First-principles data

formula & theory & interfacial energy γ [J m⁻²] \\
\hline
Rh2Si on Si(001), with segregated Cl & r2SCAN & 0.41 \\
WSi2 on diamond(001) & r2SCAN & 4.41 \\